Computed values

PET-OMat-S (machine-learned potential) gives B3P2Sb (P3m1) (-1.5% biaxial strain in the (0001) plane) a cell volume per atom of 13.6 Å³/atom.
HSE06 gives Ba$_{2}$CaO$_{3}$ (#71) a cell volume per atom of 18.6 Å³/atom.
r2SCAN gives Co$_{4}$NiPtGa$_{6}$ (#139) a cell volume per atom of 12.2 Å³/atom.
TPSS predicts that GeHfO$_{3}$ (#11) has a cell volume per atom of 13.5 Å³/atom.
r2SCAN gives BeSe2 (Pa-3) a cell volume per atom of 17.4 Å³/atom.
r2SCAN gives La$_{2}$Rh (#166) ((0001)-plane biaxial strain: -1.6%) a cell volume per atom of 32.1 Å³/atom.
SevenNet-l3i5 (machine-learned potential) predicts that Hf$_{2}$ZrCN$_{2}$ (#156) (ε_[11-20] = -1.5%, uniaxial) has a cell volume per atom of 12.1 Å³/atom.
optB86b-vdW gives Mg$_{3}$Y$_{3}$RhSi$_{2}$ (#189) a cell volume per atom of 20.9 Å³/atom.